DFT results

| formula | space group | theory | zirconium electric field gradient (Vzz) [×10²¹ V/m²] | zirconium electric field gradient (EFG) asymmetry parameter | Zr NQCC (absolute value) [MHz] | Zr NQR frequency ν_NQR (highest line) [MHz] | chromium electric field gradient (Vzz) [×10²¹ V/m²] | chromium electric field gradient (EFG) asymmetry parameter |
|---|---|---|---|---|---|---|---|---|
| ZnCrZr2 | P4/mmm | r2SCAN | -1.01 | 0.00 | 4.31 | 1.29 | 0.76 | 0.00 |